Calculated properties

1. amorphous In-Ga-Zn-O (In:Ga:Zn = 2:1:1), In atom (bonded to 5 O; 3.76 Å from the defect) at an O vacancy holding two H (charge 0; as two H on metals; the missing O was bonded to 1 In, 1 Ga and 2 Zn; nearest metals In at 1.9 Å, Ga at 2.0 Å, Zn at 2.1 Å, Zn at 2.2 Å and Zn at 3.6 Å): HSE06 on r²SCAN geometries (remark: such values missed their lab check, which had only other elements; a learned potential made the glass) ¹¹⁵In nuclear quadrupole coupling constant (C_Q) 239 MHz
2. amorphous In-Zn oxide (In:Zn = 1:3), In atom (bonded to 5 O; to 6 O without the defect; 2.82 Å from the defect) at an O vacancy (charge 0; the missing O was bonded to 2 In and 2 Zn; nearest metals Zn at 1.6 Å, Zn at 1.8 Å, In at 1.9 Å, In at 2.8 Å and Zn at 2.9 Å): LAK on r²SCAN geometries (remark: such values missed their lab check, which had only other elements; a learned potential made the glass) ¹¹⁵In nuclear quadrupole coupling constant (C_Q) -220 MHz
3. amorphous In-Ga-Zn oxide (In:Ga:Zn = 4:1:1), In atom (with a share of the trapped electrons; neighbours O at 2.02, 2.14 and 2.19 Å; nearest metal Ga at 2.77 Å; 2.6 Å from the defect) at interstitial H (charge -1; as a hydroxyl; nearest metals In at 2.6 Å, In at 2.6 Å, Zn at 2.7 Å, In at 2.8 Å and In at 2.8 Å): LAK on r²SCAN geometries (remark: such values missed their lab check, which had only other elements; a learned potential made the glass; metals trap two of the electrons, and in HSE06 such forms are almost never as stable as charge +1) ¹¹⁵In nuclear quadrupole coupling constant (C_Q) -375 MHz, asymmetry parameter η of the electric field gradient tensor 0.62
4. amorphous InGaZnO4 (cooled at 3 K/ps), In atom (bonded to 6 O; 3.56 Å from the defect) at interstitial H (charge -1; as H on metal; nearest metals In at 1.8 Å, Zn at 1.9 Å, Zn at 2.1 Å, Zn at 2.3 Å and In at 3.2 Å): HSE06 on r²SCAN geometries (remark: such values missed their lab check, which had only other elements; a learned potential made the glass; usually not the lowest form at this charge; includes a lasting rearrangement of the glass; the sign means little, as η is near 1) ¹¹⁵In nuclear quadrupole coupling constant (C_Q) 145 MHz